{"compound": "K3ErSi3O8(OH)2", "space_group": "Pnma", "method": "HSE06 hybrid DFT", "remark": "4f levels left out", "calculated band gap [eV]": 6.53}